Calculated properties

crystal	space group	theory	result
LaAtBr	No. 63	r²SCAN+rVV10	electrons per atom (filled shells, La 5d) 2.1; electrons per atom (filled shells, La 4f) 0.2; band centre from the Fermi level (filled shells, La 4f) -3.10 eV; electrons per atom (filled shells, At 6p) 5.1; band centre from the Fermi level (filled shells, At 6p) -3.93 eV; electrons per atom (filled shells, Br 4p) 5.3
KCeCO7P	No. 4	r²SCAN	electrons per atom (filled shells, K 3p) 6.0; band centre from the valence band top (filled shells, K 3p) -11.20 eV; electrons per atom (filled shells, Ce 5d) 1.3; band centre from the valence band top (filled shells, Ce 5d) -3.75 eV; electrons per atom (filled shells, Ce 4f) 0.9; band centre from the valence band top (filled shells, Ce 4f) -1.52 eV
Al4Co4La3	No. 217	r²SCAN	electrons per atom (filled shells, Al 3p) 2.2; band centre from the Fermi level (filled shells, Al 3p) -2.14 eV
Ni9ScLa2	No. 166	r²SCAN	electrons per atom (filled shells, La 5d) 2.7; band centre from the Fermi level (filled shells, La 5d) -2.82 eV; electrons per atom (filled shells, La 4f) 0.3; band centre from the Fermi level (filled shells, La 4f) -1.92 eV; electrons per atom (filled shells, Sc 3d) 1.8; band centre from the Fermi level (filled shells, Sc 3d) -2.51 eV